| compound | functional | net dipole moment [D] |
|---|---|---|
| gaseous RuH(NHSi(NH2)3)(C6H6) | ωB97X-D3(BJ) | 1.87 |